a-InGaO (In:Ga = 1:2), O atom (neighbours Ga at 1.84 Å (which has 4 O), Ga at 1.89 Å (5 O), Ga at 2.11 Å (5 O)), defect-free, quenched sample 7, 1 eV broadening, energy scale calibrated to ZnO's measured peak by LAK with a full core hole on r2SCAN geometries (remark: not checked against measurements; a learned potential made the glass) => X-ray absorption cross-section σ at O K-edge peak 1 of 3 1.12 Mb, O K-edge absorption cross section at the 2nd of 3 peaks 0.96 Mb, O K-edge NEXAFS cross section at the 3rd of 3 maxima 0.36 Mb
NbC (Fm-3m), N migration by the interstitial mechanism by RPBE on rescaled r2SCAN geometries (remark: not checked against measurements; the barrier differs much at the rougher settings that chose the path) => 3D migration energy barrier E_m without zero-point correction 1.02 eV, E_m for 3D diffusion (incl. r2SCAN ZPE) 1.00 eV
antipolar o-Hf0.25Zr0.75O2 (Pbca) with 6.25% Mg cation substitution compensated by 3.12% vacancies on the O sublattice, stress-free, one quasi-random Zr23Hf7Mg2O62 cell by LDA (remark: not checked against measurements) => energy relative to the polar orthorhombic Pca2_1 phase -12.0 meV per formula unit
a-GaZnO (Ga:Zn = 1:2), H atom (neighbours Ga at 1.64 Å (which has 4 O), Zn at 1.73 Å (4 O); nearest O at 2.48 and 2.54 Å) at an O vacancy with one H 2.9 Å away (charge 0; as H on metal; the missing O was bonded to 1 Ga and 3 Zn; the metals nearest to the vacant site are Zn at 1.7 Å, Zn at 1.9 Å, Ga at 3.4 Å, Zn at 3.4 Å and Ga at 3.6 Å) by LAK on r2SCAN geometries (remark: not checked against measurements; a learned potential made the glass; this form is never the stable one in HSE06) => ¹H Fermi contact hyperfine coupling 12.5 MHz, smallest-magnitude principal value of the ¹H hyperfine tensor 10.7 MHz, intermediate-magnitude principal value of the ¹H hyperfine tensor 11.0 MHz, ¹H hyperfine coupling tensor principal component (largest in magnitude) 15.7 MHz
atomic B on B-precovered Rh(111) (23.5 B/nm²), 1.57 nm² cell by optB88-vdW//rev-vdW-DF2 (remark: the same calculation in rev-vdW-DF2 missed its lab check on clean surfaces; the surface itself rearranges; the layer has a lower arrangement that the search missed; the search may have missed a lower arrangement of the layer) => formation energy referenced to gas-phase BH3 and H2 -1.37 eV
4H-SiC (P63mc), C on Si's site next to vanadium (V, which isn't a vacancy) on Si's site, 4H polytype, charge -1, spin 1, on the quasi-cubic site of Si and the quasi-cubic site of Si, about C1 symmetry, nucleus: Si with 4 C at 1.85 to 1.91 Å, 3.17 Å from the atom with the most spin by r2SCAN on HSE06 geometries => spin density integrated over the atom's Voronoi cell 0.010 electrons
hydroxylated α-Al2O3(0001), with 15.3 bridging OH per nm², reaction O-H* + Si(NMe2)4 → O-Si(NMe2)3* + HNMe2 (first ligand exchange), 1.37 nm² cell by r2SCAN+rVV10 => theoretical E_gap (thin slab, incl. surface states, after reaction, any gas product removed) 3.97 eV
intermediate in the aqueous oxidation of the Si-H bond of Si(OSiH3)(SiH3)2-H (a cluster model of silicon's native oxide) by H2O2 with F⁻, 3 further explicit waters, etchant at 1 mol/L, its parts already together, multistep oxidation; at this point: adduct by ωB97M-V/SMD//B3LYP-D4 => Si-H Wiberg bond order (bond to the leaving group) 0.89, intrinsic atomic orbital partial charge on the central silicon atom 0.68 e, IAO partial charge of the leaving hydrogen atom -0.16 e